Simulation summary

compound; symmetry; theory; result; experiment
Al1 Os2 Ti1; Fm3̄m; r2SCAN; "density 13.42 g/cm³; energy above competing phases -10 meV/atom; cohesive energy 6.79 eV/atom; states at Fermi level 0.62 per eV per atom"; -
Cl1 Li1; P6₃mc; r2SCAN; "density 1.72 g/cm³; cohesive energy 3.51 eV/atom"; "Cl1 Li1 (Fm-3m): cohesive energy 165.2 kcal/mol; Cl1 Li1 (rock-salt, Fm-3m): density 2.07 g/cm³"
Ge1 O5 Pb1 Ti1; C2/c; r2SCAN; "density 6.50 g/cm³; energy above competing phases 5 meV/atom; cohesive energy 5.47 eV/atom"; -
Au1 Na2 Pb1; F4̄3m; r2SCAN; "density 8.27 g/cm³; energy above competing phases 22 meV/atom; states at Fermi level 0.33 per eV per atom"; -
Ga1 In1 Pt1; P4/nmm; r2SCAN; "density 10.71 g/cm³; energy above competing phases 17 meV/atom; cohesive energy 4.24 eV/atom; states at Fermi level 0.35 per eV per atom"; -
I6 Pb2 Sr1; P3̄1m; r2SCAN+rVV10; "density 5.38 g/cm³; cohesive energy 3.01 eV/atom"; -
stibiocolumbite (NbSbO₄); -; r2SCAN; "density 5.66 g/cm³; energy above competing phases -32 meV/atom; cohesive energy 5.69 eV/atom"; density 5.68 g/cm³ (stibiocolumbite, calculated from unit cell, X-ray)
B1 F2 K1 O1; P2₁/c; r2SCAN+rVV10; "density 2.69 g/cm³; energy above competing phases -31 meV/atom; cohesive energy 5.40 eV/atom"; B1 F2 K1 O1 (phase not stated): density 2.861 g/cm³ (X-ray)
S1 Sb2 Se2; P2₁/m; r2SCAN; "density 5.12 g/cm³; energy above competing phases 28 meV/atom; cohesive energy 2.88 eV/atom"; -
WC-type OsB; -; HSE06; density 16.41 g/cm³; -
BaPdTlBi; Cmcm; r2SCAN+rVV10; "density 9.06 g/cm³; cohesive energy 3.54 eV/atom; states at Fermi level 0.523 per eV per atom"; -
As1 Cl1 Si1; Pmn2₁; rev-vdW-DF2; "density 3.16 g/cm³; energy above competing phases 60 meV/atom"; -
ordered NaAgBr₁.₅Cl₀.₅; P4/mmm; r2SCAN; "density 4.61 g/cm³; energy above competing phases 27 meV/atom; cohesive energy 2.82 eV/atom"; -
B1 Ca1 K1 N2; I4mm; r2SCAN; "density 2.49 g/cm³; cohesive energy 4.68 eV/atom"; -
TaBeB; I41md; r2SCAN; "density 11.27 g/cm³; energy above competing phases -85 meV/atom; cohesive energy 6.71 eV/atom; states at Fermi level 0.04 per eV per atom"; -
Cs2LiAlH6; Fm-3m; r2SCAN+rVV10; "density 3.44 g/cm³; cohesive energy 2.43 eV/atom"; -